Simulation summary

With HSE06, we obtain for Ga2Al2PSb2As (C2) (remark: doubtful) an electron effective mass of 0.14 m_e.
Calculations on SrPbMgO2ICl (Cm) with optB88-vdW yield an electron effective mass of 0.64 m_e.